Calculated properties

Within HSE06, Na2TlCeBr6 [R3] is found to have a size of the largest magnetic moment inside any cerium atomic sphere of 0.99 Bohr magnetons.
Within HSE06, Ag5OF5 [C2/m, No. 12] is found to have a size of the largest magnetic moment inside any oxygen atomic sphere of 0.63 Bohr magnetons and a size of the largest magnetic moment inside any silver atomic sphere of 0.26 Bohr magnetons.
GaCu2TbSr2O7 [Ima2, No. 46] was studied in HSE06 (remark: 4f moments left out), where its size of the largest magnetic moment inside any copper atomic sphere equals 0.68 Bohr magnetons.
the lanthanum copper titanium oxide La2CuTi3O10 [I-4m2, No. 119] was studied in HSE06, where its size of the largest magnetic moment inside any copper atomic sphere equals 0.75 Bohr magnetons.
Within HSE06, AgNiO4 [P-1, No. 2] is found to have a size of the largest magnetic moment inside any nickel atomic sphere of 1.66 Bohr magnetons and a size of the largest magnetic moment inside any silver atomic sphere of 0.40 Bohr magnetons.
MnCu4Cl6F [F-43m, No. 216] was studied in HSE06, where its size of the largest magnetic moment inside any manganese atomic sphere equals 4.39 Bohr magnetons and its size of the largest magnetic moment inside any copper atomic sphere equals 0.15 Bohr magnetons.
Within HSE06, the strontium magnesium iron oxide SrMg30FeO32 [P4/mmm, No. 123] is found to have a size of the largest magnetic moment inside any iron atomic sphere of 3.33 Bohr magnetons.
the potassium barium iron fluoride KBaFeF6 [P312, No. 149] was studied in HSE06, where its size of the largest magnetic moment inside any iron atomic sphere equals 4.14 Bohr magnetons.
Within HSE06, MnF2 (manganese difluoride) [Pa-3, No. 205] is found to have a size of the largest magnetic moment inside any manganese atomic sphere of 4.31 Bohr magnetons. In the lab, MnF2 (rutile, P42/mnm) shows an ordered moment of 4.98 μB (for Mn, extrapolated to 0 K).
Within HSE06, La3Th2UN6 [C2/m] is found to have a size of the largest magnetic moment inside any uranium atomic sphere of 0.94 Bohr magnetons.
Within HSE06, the scandium rhodium oxide Sc2Rh2O7 [Fd-3m, No. 227] is found to have a size of the largest magnetic moment inside any rhodium atomic sphere of 0.61 Bohr magnetons.
Within HSE06, NbMo2Te4Se2 [R3m] is found to have a size of the largest magnetic moment inside any niobium atomic sphere of 0.61 Bohr magnetons.
synchysite CaCeC2O6F was studied in HSE06, where its size of the largest magnetic moment inside any cerium atomic sphere equals 0.95 Bohr magnetons.
Within HSE06, RbCr2Cl6 [P-31m] is found to have a size of the largest magnetic moment inside any chromium atomic sphere of 3.16 Bohr magnetons.
Within HSE06, the rubidium silver cerium bromide Rb3Ag2CeBr9 [C2/m, No. 12] is found to have a size of the largest magnetic moment inside any cerium atomic sphere of 0.99 Bohr magnetons, a size of the largest magnetic moment inside any bromine atomic sphere of 0.17 Bohr magnetons and a size of the largest magnetic moment inside any silver atomic sphere of 0.16 Bohr magnetons.
the barium silver fluoride BaAg2F6 [C2/c, No. 15] was studied in HSE06, where its size of the largest magnetic moment inside any silver atomic sphere equals 0.59 Bohr magnetons and its size of the largest magnetic moment inside any fluorine atomic sphere equals 0.13 Bohr magnetons.